Computed values

With r2SCAN+rVV10, we obtain for C20H19N (P-1) a first-neighbor distance r(C–H) of 1.08 Å, a first-neighbor distance r(C–N) of 1.33 Å and a smallest carbon–carbon separation d_min of 1.39 Å.

Calculations on trigonal ordered CdTe0.2S0.8 (P3m1, no. 156) with r2SCAN+rVV10 yield a first-neighbor distance r(Cd–S) of 2.52 Å and a first-neighbor distance r(Cd–Te) of 2.74 Å.

With r2SCAN+rVV10, we obtain for Y8Pt3Te4Se (R-3m) a bulk modulus B_0 of 70 GPa.

With r2SCAN+rVV10, we obtain for orthorhombic Fr3KCl4 (Cmmm, no. 65) an EFG V_zz (K) of 0.52 ×10²¹ V/m², a potassium electric field gradient (EFG) asymmetry parameter of 0.12, a magnitude of C_Q(K) of 0.760 MHz and a frequency of the uppermost K NQR line of 0.381 MHz.

With r2SCAN+rVV10, we obtain for orthorhombic GeO (Imm2, no. 44) (remark: elastically unstable) a 44 component of the elastic stiffness tensor in Voigt notation of -4.1 GPa, a 55 component of the elastic stiffness tensor in Voigt notation of 32.1 GPa and a 66 component of the elastic stiffness tensor in Voigt notation of -3.5 GPa.

Calculations on orthorhombic BaNiSn (Pnma, no. 62) with r2SCAN yield a first-neighbor distance r(Ni–Sn) of 2.51 Å and a first-neighbor distance r(Ba–Ni) of 3.08 Å.

With r2SCAN, we obtain for orthorhombic La6AgGa2 (Immm, no. 71) a La 5d PDOS per atom integrated over occupied states of 2.2, a band center ε_5d − E_F of occupied La states of -1.13 eV, a La 4f PDOS per atom integrated over occupied states of 0.1, a band center ε_4f − E_F of occupied La states of -0.79 eV, an Ag 4d PDOS per atom integrated over occupied states of 9.7 and a band center ε_4d − E_F of occupied Ag states of -4.88 eV.

Calculations on hexagonal MnCo6P4 (P-6m2, no. 187) with r2SCAN yield a 11 component of the elastic stiffness tensor in Voigt notation of 380 GPa, a 12 component of the elastic stiffness tensor in Voigt notation of 141 GPa, a 13 component of the elastic stiffness tensor in Voigt notation of 147 GPa, a 33 component of the elastic stiffness tensor in Voigt notation of 332 GPa and a 44 component of the elastic stiffness tensor in Voigt notation of 91.5 GPa.

With r2SCAN, we obtain for FeNi4Pt3 (Immm) a mean Bader basin volume V_Bader of Fe of 9.4 Å^3, a mean Bader basin volume V_Bader of Ni of 10.4 Å^3 and a mean Bader basin volume V_Bader of Pt of 16.8 Å^3.

Calculations on rhombohedral Mg2SBr2 (R-3m, no. 166) with r2SCAN+rVV10 yield an E_above_hull of 8 meV atom⁻¹, a cohesion energy of 3.63 eV per atom and a mass per unit volume of 3.53 g/cc.

With r2SCAN+U, we obtain for Ca2AlWO6 (P21/c) a net magnetic moment μ of 0.10 μ_B/atom.

Calculations on tetragonal Mg7InSn2 (I4/mmm, no. 139) with r2SCAN yield a ratio of absorption cross-section to particle volume for a small sphere suspended in water at wavelengths of 400 to 700 nm of 7.4 μm²/μm³ and a ratio of absorption cross-section to particle volume for a small sphere suspended in water at wavelengths of 700 to 1350 nm of 3.1 μm²/μm³.